Relaxed structures from a DFT study of MoCl5 adsorbed on Si-terminated tetragonal MoSi2(112) precovered with 4.8 Cl per nm²

They can include metastable forms and reference structures, such as a clean host or a free molecule. Learned potentials proposed many of the starting structures, and made any amorphous part.

A slab (Cl11Mo25Si60, net moment 0.7 μB), relaxed in rev-vdW-DF2 with the first 48 atoms held:
96
Lattice="12.8556 0 0 -3.222 9.6417 0 0 0 30" pbc="T T F"
Si 3.178 3.18 6
Si 9.606 3.18 6
Si -0.039 6.394 6
Si 6.389 6.394 6
Si 3.172 9.608 6
Si 9.6 9.608 6
Si 5.609 2.397 6.673
Si 12.036 2.397 6.673
Si 2.392 5.611 6.673
Si 8.82 5.611 6.673
Si -0.825 8.825 6.673
Si 5.603 8.825 6.673
Mo 1.581 1.583 7.321
Mo 8.009 1.583 7.321
Mo 4.793 4.797 7.321
Mo 11.22 4.797 7.321
Mo 1.576 8.011 7.321
Mo 8.004 8.011 7.321
Si 3.982 0.769 7.968
Si 10.41 0.769 7.968
Si 0.765 3.983 7.968
Si 7.193 3.983 7.968
Si 3.977 7.197 7.968
Si 10.404 7.197 7.968
Si 3.196 3.199 8.641
Si 9.624 3.199 8.641
Si -0.02 6.413 8.641
Si 6.407 6.413 8.641
Si 3.191 9.627 8.641
Si 9.619 9.627 8.641
Mo 5.597 2.385 9.289
Mo 12.024 2.385 9.289
Mo 2.38 5.599 9.289
Mo 8.808 5.599 9.289
Mo -0.836 8.813 9.289
Mo 5.591 8.813 9.289
Si 1.57 1.571 9.937
Si 7.997 1.571 9.937
Si 4.781 4.785 9.937
Si 11.209 4.785 9.937
Si 1.564 7.999 9.937
Si 7.992 7.999 9.937
Si 4 0.787 10.609
Si 10.428 0.787 10.609
Si 0.784 4.001 10.609
Si 7.212 4.001 10.609
Si 3.995 7.215 10.609
Si 10.423 7.215 10.609
Mo 3.18 3.2 11.259
Mo 9.625 3.208 11.27
Mo -0.027 6.394 11.268
Mo 6.407 6.384 11.282
Mo 3.195 9.627 11.262
Mo 9.616 9.614 11.261
Si 5.619 2.394 11.862
Si 11.998 2.383 11.901
Si 2.411 5.599 11.892
Si 8.752 5.689 11.859
Si -0.826 8.807 11.892
Si 5.622 8.819 11.874
Si -1.423 4.719 12.529
Si 8.025 1.59 12.591
Si 1.589 1.59 12.661
Si 4.823 4.75 12.683
Si 1.641 8.073 12.652
Si 8.016 8.001 12.783
Mo 4.006 0.817 13.102
Mo 4.005 7.22 13.107
Mo 10.418 0.776 13.162
Mo 7.227 3.909 13.223
Mo 0.832 3.984 13.288
Mo -2.379 7.229 13.269
Si 0.147 6.452 13.743
Si 3.211 3.078 13.847
Si 9.581 4.717 13.835
Si 9.644 9.538 13.789
Si 6.291 6.645 13.851
Si 3.154 9.536 13.895
Si -0.552 2.064 14.484
Si 5.703 2.225 14.481
Si 3.073 5.37 14.526
Si 5.536 8.962 14.539
Si -0.749 9.12 14.511
Si 9.232 2.533 14.565
Cl 6.819 5.253 15.421
Cl 0.098 4.74 15.722
Cl 9.88 6.639 15.679
Mo -0.547 7.099 15.966
Cl 5.471 2.239 16.548
Cl 1.568 7.94 16.502
Cl -0.608 1.903 16.562
Cl 8.889 2.55 16.611
Cl 3.352 5.139 16.574
Cl 5.615 8.67 16.604
Cl -1.349 9.383 16.64
Cl -0.862 6.447 18.211

A slab (Cl11Mo25Si60, net moment 0.9 μB), relaxed in rev-vdW-DF2 with the first 48 atoms held:
96
Lattice="12.8556 0 0 -3.222 9.6417 0 0 0 30" pbc="T T F"
Si 3.178 3.18 6
Si 9.606 3.18 6
Si -0.039 6.394 6
Si 6.389 6.394 6
Si 3.172 9.608 6
Si 9.6 9.608 6
Si 5.609 2.397 6.673
Si 12.036 2.397 6.673
Si 2.392 5.611 6.673
Si 8.82 5.611 6.673
Si -0.825 8.825 6.673
Si 5.603 8.825 6.673
Mo 1.581 1.583 7.321
Mo 8.009 1.583 7.321
Mo 4.793 4.797 7.321
Mo 11.22 4.797 7.321
Mo 1.576 8.011 7.321
Mo 8.004 8.011 7.321
Si 3.982 0.769 7.968
Si 10.41 0.769 7.968
Si 0.765 3.983 7.968
Si 7.193 3.983 7.968
Si 3.977 7.197 7.968
Si 10.404 7.197 7.968
Si 3.196 3.199 8.641
Si 9.624 3.199 8.641
Si -0.02 6.413 8.641
Si 6.407 6.413 8.641
Si 3.191 9.627 8.641
Si 9.619 9.627 8.641
Mo 5.597 2.385 9.289
Mo 12.024 2.385 9.289
Mo 2.38 5.599 9.289
Mo 8.808 5.599 9.289
Mo -0.836 8.813 9.289
Mo 5.591 8.813 9.289
Si 1.57 1.571 9.937
Si 7.997 1.571 9.937
Si 4.781 4.785 9.937
Si 11.209 4.785 9.937
Si 1.564 7.999 9.937
Si 7.992 7.999 9.937
Si 4 0.787 10.609
Si 10.428 0.787 10.609
Si 0.784 4.001 10.609
Si 7.212 4.001 10.609
Si 3.995 7.215 10.609
Si 10.423 7.215 10.609
Mo 6.392 6.38 11.248
Mo 3.201 9.623 11.247
Mo 3.178 3.201 11.274
Mo 9.627 3.199 11.296
Mo -0.021 6.404 11.282
Mo 9.609 9.618 11.278
Si 8.728 5.719 11.842
Si 5.628 2.374 11.86
Si 11.977 2.362 11.917
Si 2.407 5.589 11.898
Si -0.83 8.812 11.886
Si 5.649 8.779 11.857
Si -1.417 4.71 12.527
Si 1.655 8.068 12.519
Si 1.6 1.603 12.64
Si 8.001 1.627 12.587
Si 4.842 4.763 12.654
Si 7.99 7.959 12.846
Mo 4.019 0.82 13.115
Mo 3.993 7.214 13.108
Mo 7.221 3.926 13.219
Mo 10.405 0.777 13.268
Mo 0.829 3.982 13.288
Mo -2.372 7.245 13.282
Si 0.124 6.447 13.74
Si 9.577 4.826 13.826
Si 9.66 9.551 13.779
Si 3.203 3.078 13.858
Si 6.272 6.69 13.888
Si 4.971 9.284 14.178
Si 2.62 9.17 14.419
Si -0.476 2.084 14.5
Si 5.676 2.26 14.458
Si 9.228 2.694 14.544
Si 3.137 5.341 14.523
Si -0.747 9.15 14.492
Cl 6.845 5.261 15.433
Cl 0.155 4.798 15.728
Cl 6.555 9.328 15.719
Cl 10.02 6.706 15.808
Mo -0.479 7.188 15.952
Cl 1.878 8.283 16.349
Cl 5.485 2.287 16.54
Cl -0.55 1.942 16.578
Cl 8.916 2.74 16.61
Cl 3.351 5.227 16.591
Cl -1.201 9.479 16.652
Cl -0.308 6.696 18.248

A slab (Cl11Mo25Si60, net moment 1.9 μB), relaxed in rev-vdW-DF2 with the first 48 atoms held:
96
Lattice="12.8556 0 0 -3.222 9.6417 0 0 0 30" pbc="T T F"
Si 3.178 3.18 6
Si 9.606 3.18 6
Si -0.039 6.394 6
Si 6.389 6.394 6
Si 3.172 9.608 6
Si 9.6 9.608 6
Si 5.609 2.397 6.673
Si 12.036 2.397 6.673
Si 2.392 5.611 6.673
Si 8.82 5.611 6.673
Si -0.825 8.825 6.673
Si 5.603 8.825 6.673
Mo 1.581 1.583 7.321
Mo 8.009 1.583 7.321
Mo 4.793 4.797 7.321
Mo 11.22 4.797 7.321
Mo 1.576 8.011 7.321
Mo 8.004 8.011 7.321
Si 3.982 0.769 7.968
Si 10.41 0.769 7.968
Si 0.765 3.983 7.968
Si 7.193 3.983 7.968
Si 3.977 7.197 7.968
Si 10.404 7.197 7.968
Si 3.196 3.199 8.641
Si 9.624 3.199 8.641
Si -0.02 6.413 8.641
Si 6.407 6.413 8.641
Si 3.191 9.627 8.641
Si 9.619 9.627 8.641
Mo 5.597 2.385 9.289
Mo 12.024 2.385 9.289
Mo 2.38 5.599 9.289
Mo 8.808 5.599 9.289
Mo -0.836 8.813 9.289
Mo 5.591 8.813 9.289
Si 1.57 1.571 9.937
Si 7.997 1.571 9.937
Si 4.781 4.785 9.937
Si 11.209 4.785 9.937
Si 1.564 7.999 9.937
Si 7.992 7.999 9.937
Si 4 0.787 10.609
Si 10.428 0.787 10.609
Si 0.784 4.001 10.609
Si 7.212 4.001 10.609
Si 3.995 7.215 10.609
Si 10.423 7.215 10.609
Mo 3.198 3.195 11.249
Mo 9.631 3.191 11.248
Mo 3.182 9.618 11.244
Mo 9.612 9.627 11.249
Mo -0.023 6.411 11.252
Mo 6.399 6.412 11.263
Si 5.626 2.395 11.853
Si 12.034 2.396 11.864
Si 2.395 5.604 11.867
Si 8.825 5.632 11.854
Si -0.813 8.828 11.855
Si 5.599 8.819 12.006
Si 1.579 1.574 12.746
Si 11.232 4.794 12.734
Si 8.019 8.038 12.693
Si 8.006 1.564 12.754
Si 4.798 4.791 12.767
Si 1.562 8.011 12.769
Mo 3.998 0.797 13.129
Mo 0.795 4.005 13.125
Mo 7.228 4.001 13.117
Mo 10.441 7.222 13.127
Mo 10.485 0.84 13.18
Mo 3.963 7.209 13.168
Si 3.153 3.174 13.83
Si 9.612 3.163 13.803
Si 6.546 6.327 13.815
Si -0.055 6.387 13.842
Si 3.143 9.64 13.839
Si 9.623 9.579 13.822
Si 5.576 2.517 14.44
Si -0.648 2.4 14.467
Si 9.073 5.494 14.47
Si 2.385 5.664 14.486
Si -0.807 8.901 14.464
Si 5.241 7.877 15.096
Cl 9.646 0.017 15.479
Cl 5.649 2.745 16.515
Cl -0.729 2.365 16.556
Cl 2.266 5.451 16.566
Cl 8.986 5.549 16.557
Cl -0.861 8.9 16.553
Cl 5.389 7.071 17.067
Cl 2.675 9.007 17.093
Mo 4.008 8.613 18.873
Cl 9.129 0.161 19.014
Cl 3.907 6.635 19.932
Cl 6.02 0.174 20.353

A slab (Cl11Mo25Si60, net moment 0.8 μB), relaxed in rev-vdW-DF2 with the first 48 atoms held:
96
Lattice="12.8556 0 0 -3.222 9.6417 0 0 0 30" pbc="T T F"
Si 3.178 3.18 6
Si 9.606 3.18 6
Si -0.039 6.394 6
Si 6.389 6.394 6
Si 3.172 9.608 6
Si 9.6 9.608 6
Si 5.609 2.397 6.673
Si 12.036 2.397 6.673
Si 2.392 5.611 6.673
Si 8.82 5.611 6.673
Si -0.825 8.825 6.673
Si 5.603 8.825 6.673
Mo 1.581 1.583 7.321
Mo 8.009 1.583 7.321
Mo 4.793 4.797 7.321
Mo 11.22 4.797 7.321
Mo 1.576 8.011 7.321
Mo 8.004 8.011 7.321
Si 3.982 0.769 7.968
Si 10.41 0.769 7.968
Si 0.765 3.983 7.968
Si 7.193 3.983 7.968
Si 3.977 7.197 7.968
Si 10.404 7.197 7.968
Si 3.196 3.199 8.641
Si 9.624 3.199 8.641
Si -0.02 6.413 8.641
Si 6.407 6.413 8.641
Si 3.191 9.627 8.641
Si 9.619 9.627 8.641
Mo 5.597 2.385 9.289
Mo 12.024 2.385 9.289
Mo 2.38 5.599 9.289
Mo 8.808 5.599 9.289
Mo -0.836 8.813 9.289
Mo 5.591 8.813 9.289
Si 1.57 1.571 9.937
Si 7.997 1.571 9.937
Si 4.781 4.785 9.937
Si 11.209 4.785 9.937
Si 1.564 7.999 9.937
Si 7.992 7.999 9.937
Si 4 0.787 10.609
Si 10.428 0.787 10.609
Si 0.784 4.001 10.609
Si 7.212 4.001 10.609
Si 3.995 7.215 10.609
Si 10.423 7.215 10.609
Mo 3.194 3.186 11.246
Mo 9.608 3.211 11.248
Mo -0.027 6.4 11.27
Mo 6.417 6.389 11.304
Mo 3.193 9.623 11.254
Mo 9.62 9.612 11.299
Si 11.925 2.434 11.841
Si 5.635 2.392 11.858
Si 2.421 5.577 11.873
Si 8.764 5.674 11.88
Si -0.866 8.791 11.936
Si 5.606 8.82 11.88
Si 1.721 1.551 12.539
Si -1.423 4.745 12.543
Si 8.026 1.6 12.595
Si 1.624 8.052 12.623
Si 4.818 4.746 12.717
Si 8.051 8.023 12.704
Mo 4.035 0.79 13.11
Mo 3.979 7.203 13.104
Mo 10.385 0.762 13.153
Mo 7.231 3.912 13.228
Mo 0.879 3.994 13.235
Mo -2.38 7.228 13.33
Si 3.253 3.071 13.833
Si 0.2 6.372 13.763
Si 9.594 4.681 13.856
Si 6.274 6.697 13.85
Si 3.145 9.524 13.855
Si -0.198 1.745 13.962
Si 5.718 2.236 14.481
Si 2.983 5.371 14.527
Si -0.598 8.954 14.532
Si 9.221 9.167 14.493
Si 9.281 2.5 14.597
Si 5.458 8.982 14.553
Cl 6.826 5.286 15.403
Cl -0.022 4.438 15.707
Cl 9.96 6.305 15.678
Mo -0.503 6.926 15.999
Cl 3.353 4.937 16.536
Cl 1.658 7.664 16.526
Cl 8.558 9.077 16.474
Cl 5.6 2.184 16.554
Cl 5.237 8.713 16.611
Cl 9.101 2.564 16.664
Cl -1.087 9.295 16.667
Cl -0.83 6.293 18.24

A slab (Cl11Mo25Si60, net moment 1 μB), relaxed in rev-vdW-DF2 with the first 48 atoms held:
96
Lattice="12.8556 0 0 -3.222 9.6417 0 0 0 30" pbc="T T F"
Si 3.178 3.18 6
Si 9.606 3.18 6
Si -0.039 6.394 6
Si 6.389 6.394 6
Si 3.172 9.608 6
Si 9.6 9.608 6
Si 5.609 2.397 6.673
Si 12.036 2.397 6.673
Si 2.392 5.611 6.673
Si 8.82 5.611 6.673
Si -0.825 8.825 6.673
Si 5.603 8.825 6.673
Mo 1.581 1.583 7.321
Mo 8.009 1.583 7.321
Mo 4.793 4.797 7.321
Mo 11.22 4.797 7.321
Mo 1.576 8.011 7.321
Mo 8.004 8.011 7.321
Si 3.982 0.769 7.968
Si 10.41 0.769 7.968
Si 0.765 3.983 7.968
Si 7.193 3.983 7.968
Si 3.977 7.197 7.968
Si 10.404 7.197 7.968
Si 3.196 3.199 8.641
Si 9.624 3.199 8.641
Si -0.02 6.413 8.641
Si 6.407 6.413 8.641
Si 3.191 9.627 8.641
Si 9.619 9.627 8.641
Mo 5.597 2.385 9.289
Mo 12.024 2.385 9.289
Mo 2.38 5.599 9.289
Mo 8.808 5.599 9.289
Mo -0.836 8.813 9.289
Mo 5.591 8.813 9.289
Si 1.57 1.571 9.937
Si 7.997 1.571 9.937
Si 4.781 4.785 9.937
Si 11.209 4.785 9.937
Si 1.564 7.999 9.937
Si 7.992 7.999 9.937
Si 4 0.787 10.609
Si 10.428 0.787 10.609
Si 0.784 4.001 10.609
Si 7.212 4.001 10.609
Si 3.995 7.215 10.609
Si 10.423 7.215 10.609
Mo 3.196 3.199 11.248
Mo 9.623 3.199 11.248
Mo -0.02 6.413 11.248
Mo 3.191 9.626 11.247
Mo 9.618 9.628 11.248
Mo 6.407 6.413 11.25
Si 5.615 2.404 11.861
Si 12.043 2.404 11.862
Si 2.398 5.618 11.862
Si 8.826 5.618 11.859
Si -0.818 8.832 11.86
Si 5.611 8.831 11.862
Si 1.574 1.578 12.773
Si 8.001 1.576 12.77
Si 4.786 4.791 12.774
Si 11.211 4.79 12.775
Si 1.568 8.004 12.772
Si 7.997 8.004 12.777
Mo 4.011 0.798 13.129
Mo 10.438 0.799 13.131
Mo 0.794 4.012 13.132
Mo 7.223 4.011 13.133
Mo 4.006 7.226 13.132
Mo 10.435 7.227 13.127
Si 3.166 3.168 13.842
Si 9.592 3.168 13.842
Si -0.052 6.384 13.841
Si 6.376 6.384 13.848
Si 3.158 9.596 13.84
Si 9.588 9.599 13.842
Si 5.66 2.441 14.465
Si -0.781 2.457 14.472
Si 2.437 5.663 14.47
Si 8.874 5.66 14.458
Si -0.78 8.879 14.469
Si 5.639 8.89 14.47
Cl 5.64 2.404 16.546
Cl 8.931 5.694 16.538
Cl -0.795 2.463 16.557
Cl 2.43 5.66 16.556
Cl -0.776 8.88 16.553
Cl 5.639 8.915 16.557
Cl 5.635 5.723 18.499
Cl 8.315 3.031 19.199
Cl 5.185 2.893 19.986
Mo 6.83 4.524 19.969
Cl 8.47 6.162 19.981
Cl 6.545 4.814 22.173

A slab (Cl11Mo25Si60, net moment 0.8 μB), relaxed in rev-vdW-DF2 with the first 48 atoms held:
96
Lattice="12.8556 0 0 -3.222 9.6417 0 0 0 25" pbc="T T F"
Si 3.178 3.18 6
Si 9.606 3.18 6
Si -0.039 6.394 6
Si 6.389 6.394 6
Si 3.172 9.608 6
Si 9.6 9.608 6
Si 5.609 2.397 6.673
Si 12.036 2.397 6.673
Si 2.392 5.611 6.673
Si 8.82 5.611 6.673
Si -0.825 8.825 6.673
Si 5.603 8.825 6.673
Mo 1.581 1.583 7.321
Mo 8.009 1.583 7.321
Mo 4.793 4.797 7.321
Mo 11.22 4.797 7.321
Mo 1.576 8.011 7.321
Mo 8.004 8.011 7.321
Si 3.982 0.769 7.968
Si 10.41 0.769 7.968
Si 0.765 3.983 7.968
Si 7.193 3.983 7.968
Si 3.977 7.197 7.968
Si 10.404 7.197 7.968
Si 3.196 3.199 8.641
Si 9.624 3.199 8.641
Si -0.02 6.413 8.641
Si 6.407 6.413 8.641
Si 3.191 9.627 8.641
Si 9.619 9.627 8.641
Mo 5.597 2.385 9.289
Mo 12.024 2.385 9.289
Mo 2.38 5.599 9.289
Mo 8.808 5.599 9.289
Mo -0.836 8.813 9.289
Mo 5.591 8.813 9.289
Si 1.57 1.571 9.937
Si 7.997 1.571 9.937
Si 4.781 4.785 9.937
Si 11.209 4.785 9.937
Si 1.564 7.999 9.937
Si 7.992 7.999 9.937
Si 4 0.787 10.609
Si 10.428 0.787 10.609
Si 0.784 4.001 10.609
Si 7.212 4.001 10.609
Si 3.995 7.215 10.609
Si 10.423 7.215 10.609
Mo 3.201 3.195 11.234
Mo 9.619 3.188 11.226
Mo -0.042 6.407 11.24
Mo 6.404 6.413 11.241
Mo 3.202 9.632 11.256
Mo 9.619 9.609 11.258
Si 5.612 2.387 11.851
Si 12.005 2.42 11.888
Si 2.391 5.644 11.856
Si 8.764 5.663 11.859
Si -0.817 8.802 11.895
Si 5.616 8.828 11.874
Si 8.047 1.604 12.623
Si -1.496 4.774 12.638
Si 1.586 1.571 12.733
Si 7.998 8.009 12.746
Si 4.787 4.775 12.751
Si 1.529 7.931 12.925
Mo 4.011 0.802 13.134
Mo 0.848 4.022 13.124
Mo 7.209 3.98 13.13
Mo 4.013 7.219 13.12
Mo 10.455 0.795 13.165
Mo -2.395 7.248 13.219
Si 3.196 3.126 13.807
Si 3.195 9.577 13.841
Si 9.64 9.583 13.843
Si 6.384 6.296 13.857
Si 9.418 4.872 13.998
Si -0.02 6.278 14.114
Si 5.673 2.4 14.437
Si -0.529 2.302 14.454
Si 9.283 2.588 14.519
Si 2.663 5.493 14.461
Si -0.557 8.721 14.464
Si 5.809 8.683 14.473
Cl 9.502 6.398 15.509
Cl -0.275 6.307 16.402
Cl -0.473 2.547 16.517
Cl 5.604 2.677 16.49
Cl 2.96 5.361 16.522
Cl 8.938 2.494 16.565
Cl 5.842 8.575 16.558
Cl 1.959 8.792 16.689
Cl -2.619 9.021 16.884
Mo -0.303 8.839 17.105
Cl 2.969 1.344 17.796
Cl -0.407 7.754 19.102

A slab (Cl6Mo24Si60), relaxed in rev-vdW-DF2 with the first 48 atoms held:
90
Lattice="12.8556 0 0 -3.222 9.6417 0 0 0 30" pbc="T T F"
Si 3.178 3.18 6
Si 9.606 3.18 6
Si -0.039 6.394 6
Si 6.389 6.394 6
Si 3.172 9.608 6
Si 9.6 9.608 6
Si 5.609 2.397 6.673
Si 12.036 2.397 6.673
Si 2.392 5.611 6.673
Si 8.82 5.611 6.673
Si -0.825 8.825 6.673
Si 5.603 8.825 6.673
Mo 1.581 1.583 7.321
Mo 8.009 1.583 7.321
Mo 4.793 4.797 7.321
Mo 11.22 4.797 7.321
Mo 1.576 8.011 7.321
Mo 8.004 8.011 7.321
Si 3.982 0.769 7.968
Si 10.41 0.769 7.968
Si 0.765 3.983 7.968
Si 7.193 3.983 7.968
Si 3.977 7.197 7.968
Si 10.404 7.197 7.968
Si 3.196 3.199 8.641
Si 9.624 3.199 8.641
Si -0.02 6.413 8.641
Si 6.407 6.413 8.641
Si 3.191 9.627 8.641
Si 9.619 9.627 8.641
Mo 5.597 2.385 9.289
Mo 12.024 2.385 9.289
Mo 2.38 5.599 9.289
Mo 8.808 5.599 9.289
Mo -0.836 8.813 9.289
Mo 5.591 8.813 9.289
Si 1.57 1.571 9.937
Si 7.997 1.571 9.937
Si 4.781 4.785 9.937
Si 11.209 4.785 9.937
Si 1.564 7.999 9.937
Si 7.992 7.999 9.937
Si 4 0.787 10.609
Si 10.428 0.787 10.609
Si 0.784 4.001 10.609
Si 7.212 4.001 10.609
Si 3.995 7.215 10.609
Si 10.423 7.215 10.609
Mo 3.206 3.19 11.251
Mo 9.616 3.196 11.255
Mo -0.026 6.404 11.253
Mo 6.405 6.4 11.281
Mo 3.188 9.633 11.263
Mo 9.616 9.617 11.257
Si -0.824 8.823 11.844
Si 5.611 2.4 11.858
Si 12.008 2.389 11.882
Si 2.411 5.61 11.852
Si 8.748 5.659 11.859
Si 5.621 8.838 11.873
Si 8.029 1.619 12.634
Si -1.479 4.75 12.557
Si 1.578 1.575 12.726
Si 4.789 4.778 12.748
Si 1.572 7.994 12.757
Si 8.023 8.023 12.791
Mo 0.832 3.996 13.127
Mo 3.976 7.223 13.107
Mo 4.009 0.787 13.161
Mo 10.43 0.817 13.161
Mo 7.216 3.943 13.21
Mo -2.391 7.226 13.154
Si 3.189 3.165 13.835
Si 6.26 6.658 13.832
Si 3.19 9.592 13.834
Si 0.005 6.336 13.858
Si 9.606 9.576 13.852
Si 9.532 5.04 14.03
Si -0.729 8.802 14.302
Si -0.569 2.296 14.472
Si 5.635 2.336 14.472
Si 9.329 2.731 14.461
Si 2.474 5.639 14.46
Si 5.544 8.999 14.529
Cl 6.906 5.326 15.423
Cl 8.962 2.634 16.525
Cl -0.407 2.316 16.556
Cl 5.456 2.357 16.552
Cl 2.506 5.633 16.55
Cl 5.556 8.726 16.605
